Computed values

monoclinic VPdAu$_{6}$ (C2/m) | SevenNet-l3i5 (machine-learned potential) | G$_{H}$: 26.65 GPa | modulus of elasticity (Hill average): 75.19 GPa | isotropic Poisson ratio (VRH): 0.411 | longitudinal sound velocity v$_{l}$ (polycrystalline): 3.303 km s⁻¹ | polycrystalline transverse sound velocity: 1.286 km s⁻¹ | Debye temperature Θ$_{D}$ from the average sound velocity: 168.0 K
monoclinic BaAg$_{2}$SiS$_{3}$Se (P2$_{1}$) | MACE-MPA-0 (machine-learned potential) | G$_{H}$: 14.19 GPa | modulus of elasticity (Hill average): 36.96 GPa | highest zone-center phonon frequency of the computed cell: 481.2 cm^-1 | ΔE vs. Cm order: -2.775 meV atom⁻¹ | isotropic Poisson ratio (VRH): 0.302 | longitudinal sound velocity v$_{l}$ (polycrystalline): 3.259 km s⁻¹
PbZn2O3 (Immm) | vdW-DF-cx | G$_{H}$: 55.67 GPa | modulus of elasticity (Hill average): 147.1 GPa | isotropic Poisson ratio (VRH): 0.321 | longitudinal sound velocity v$_{l}$ (polycrystalline): 5.002 km s⁻¹ | polycrystalline transverse sound velocity: 2.569 km s⁻¹
rhombohedral AlB$_{4}$N$_{3}$P$_{2}$ (R3m) | PET-MAD-S 1.6 (machine-learned potential) | G$_{H}$: 142.9 GPa | modulus of elasticity (Hill average): 352.1 GPa | C$_{11}$: 374.6 GPa | C$_{12}$: 171.2 GPa | C$_{13}$: 71.41 GPa | C$_{33}$: 606.4 GPa
trigonal InAl$_{2}$NP$_{2}$ (P3m1) | PET-OMat-S (machine-learned potential) | G$_{H}$: 30.77 GPa | modulus of elasticity (Hill average): 82.22 GPa | C$_{11}$: 109.6 GPa | C$_{12}$: 66.10 GPa | C$_{13}$: 54.66 GPa | C$_{33}$: 198.1 GPa
HfVO4 (P-421m) | PET-OMat-S (machine-learned potential) | G$_{H}$: 102.4 GPa | modulus of elasticity (Hill average): 264.9 GPa | C$_{11}$: 284.9 GPa | C$_{12}$: 191.6 GPa | C$_{13}$: 149.3 GPa | C$_{33}$: 380.4 GPa
Hf4TaC5 (I4/m) | PET-OMat-S (machine-learned potential) | G$_{H}$: 181.2 GPa | modulus of elasticity (Hill average): 436.8 GPa | C$_{11}$: 515.9 GPa | C$_{12}$: 121.6 GPa | C$_{13}$: 104.7 GPa | C$_{33}$: 529.8 GPa
rhombohedral La$_{2}$GeBr$_{2}$ (R$\bar{3}$m) | rVV10 | G$_{H}$: 15.21 GPa | modulus of elasticity (Hill average): 38.67 GPa | C$_{11}$: 67.55 GPa | C$_{12}$: 19.83 GPa | C$_{13}$: 16.17 GPa
tetragonal Sr$_{2}$Cu$_{2}$BiSb (P$\bar{4}$m2), cell parameters taken from Ca$_{2}$Cu$_{2}$BiSb | SevenNet-0 (machine-learned potential) | G$_{H}$: 17.65 GPa | modulus of elasticity (Hill average): 48.75 GPa | C$_{11}$: 92.33 GPa | C$_{12}$: 71.45 GPa | C$_{13}$: 41.16 GPa | C$_{33}$: 120.9 GPa
triclinic Cd$_{3}$GeO$_{4}$ (P1) | SevenNet-0 (machine-learned potential) | G$_{H}$: 17.72 GPa | modulus of elasticity (Hill average): 47.46 GPa | isotropic Poisson ratio (VRH): 0.339 | longitudinal sound velocity v$_{l}$ (polycrystalline): 3.583 km s⁻¹ | polycrystalline transverse sound velocity: 1.767 km s⁻¹ | Debye temperature Θ$_{D}$ from the average sound velocity: 228.2 K
rhombohedral HfZn$_{3}$Ga$_{3}$ (R$\bar{3}$m) | PET-MAD-S 1.6 (machine-learned potential) | G$_{H}$: 46.92 GPa | modulus of elasticity (Hill average): 118.6 GPa | C$_{11}$: 167.0 GPa | C$_{12}$: 53.19 GPa | C$_{13}$: 42.39 GPa | C$_{33}$: 145.6 GPa
monoclinic AlGaV$_{2}$O$_{8}$ (Cm) | MACE-MPA-0 (machine-learned potential) | G$_{H}$: 57.12 GPa | modulus of elasticity (Hill average): 150.0 GPa | isotropic Poisson ratio (VRH): 0.313 | longitudinal sound velocity v$_{l}$ (polycrystalline): 7.315 km s⁻¹ | polycrystalline transverse sound velocity: 3.817 km s⁻¹ | Debye temperature Θ$_{D}$ from the average sound velocity: 562.8 K